Within PET-MAD-S 1.6+D3(BJ) (machine-learned potential), orthorhombic Li$_2$GeSe$_3$ [Imm2, No. 44] (+2% biaxial strain in the (001) plane) is found to have an E$_{strained}$ − E$_{unstrained}$ of 2.454 meV per atom and an average in-plane stress (tensile positive) of 0.826 GPa.